First-principles data

Y₂O₃(110) [Ia3̄]/LaAlO₃(112̄0) [R3̄c] interface by r²SCAN+rVV10 with HSE06 band edges -> valence offset (film less substrate) 0.24 eV, conduction offset (film less substrate) 0.67 eV
CdSnAs₂(110) [I4̄2d]/CuInTe₂(110) [I4̄2d] interface by r²SCAN+rVV10 with dielectric-dependent hybrid r²SCAN band edges (remark: not checked against measurements) -> valence offset (film less substrate) -0.22 eV, conduction offset (film less substrate) -0.81 eV
SiO₂(101) [P4₁2₁2]/Ta₂O₅(100) [C2/c] interface by r²SCAN+rVV10 with HSE06 band edges -> valence offset (film less substrate) -0.49 eV, conduction offset (film less substrate) 2.37 eV; vs lab value: the interface of SiO2 with Ta2O5: conduction band offset 3.1 eV (in size, film)
Lu₂WO₆(001) [P2/c]/Si(110) [Fd3̄m] interface by r²SCAN+rVV10 with HSE06 band edges -> valence offset (film less substrate) -3.75 eV, conduction offset (film less substrate) -0.12 eV
GeTe(100) [Fm3̄m]/Ba₂MgWO₆(100) [Fm3̄m] interface by r²SCAN+rVV10 with HSE06 band edges -> valence offset (film less substrate) 3.58 eV, conduction offset (film less substrate) -0.42 eV
SrSi₆N₈(010) [Imm2]/PtS(112) [P4₂/mmc] interface by r²SCAN+rVV10 with HSE06 band edges -> valence offset (film less substrate) -0.92 eV, conduction offset (film less substrate) 1.95 eV
Ga₂AsP(100) [P4̄m2] [zincblende (110)]/AlGaAs₂(112) [P4̄m2] [zincblende (110)] interface, fit 2 by r²SCAN+rVV10 with dielectric-dependent hybrid r²SCAN band edges (remark: not checked against measurements) -> valence offset (film less substrate) 0.10 eV, conduction offset (film less substrate) 0.09 eV
ZnS(110) [F4̄3m]/ZnGeP₂(110) [I4̄2d] interface by r²SCAN+rVV10 with dielectric-dependent hybrid r²SCAN band edges (remark: not checked against measurements) -> valence offset (film less substrate) -1.51 eV, conduction offset (film less substrate) 0.57 eV
AgGaS₂(103) [I4̄2d]/AgAlS₂(103) [I4̄2d] interface, fit 4 by r²SCAN+rVV10 (remark: not checked against measurements) -> valence offset (film less substrate) 0.25 eV, conduction offset (film less substrate) -0.69 eV
I4/mcm CsN3(100) on Fm-3m BaSe(100) by r²SCAN+rVV10 with HSE06 band edges -> valence offset (film less substrate) -1.82 eV, conduction offset (film less substrate) 0.91 eV
F-43m BeSe(100) on P63mc BeO(10-10) by r²SCAN+rVV10 with HSE06 band edges -> valence offset (film less substrate) 3.90 eV, conduction offset (film less substrate) -2.36 eV
AlAs(100) [F4̄3m]/ZnSe(100) [F4̄3m] interface, fit 2 by HSE06 hybrid DFT -> valence offset (film less substrate) 0.18 eV; vs lab value: the interface of AlAs with ZnSe: valence band offset 0.2 eV (in size, (001) face, Se-rich interface)
HfO₂(100) [P4₂/nmc]/GeO₂(101̄1) [P3₁21] interface by r²SCAN+rVV10 with HSE06 band edges -> valence offset (film less substrate) 0.79 eV, conduction offset (film less substrate) 1.67 eV
BaSiN₂(010) [Cmce]/BiNbO₄(010) [Pnna] interface by r²SCAN+rVV10 with HSE06 band edges -> valence offset (film less substrate) 1.97 eV, conduction offset (film less substrate) 1.96 eV
Sr₃SiO(100) [Pnma]/ZnAl₂S₄(110) [Fd3̄m] interface by r²SCAN+rVV10 with HSE06 band edges -> valence offset (film less substrate) 3.35 eV, conduction offset (film less substrate) 0.62 eV
Ag₂ZnSnS₄(103) [I4̄2m]/BaAl₂Te₄(100) [P4/nbm] interface by r²SCAN+rVV10 with HSE06 band edges -> valence offset (film less substrate) 0.38 eV, conduction offset (film less substrate) -0.30 eV